DFT results

At the r2SCAN+U level, Mn5(HPO4)2(PO4)2·4H2O (space group C2/c, #15) shows a me* at 4° from a of 0.46 m0 and a me* perpendicular to that axis of 0.50 m0. According to r2SCAN+rVV10, C10H17Cl3CuN4O (space group P-1, #2) has an electron effective mass me* along the c direction of 20 m0. At the r2SCAN+rVV10 level, C20H20AgF6N4P (space group I-4, #82) shows an in-plane electron effective mass m*ab of 7.9 m0 and an electron effective mass me* along the c direction of 2.1 m0. At the r2SCAN+rVV10 level, C10H4Br4N2 (space group Cc, #9) shows an electron effective mass along b of 3.5 m0, a me* (8° from c*) of 5.5 m0 and a me* at 8° from a of 14 m0.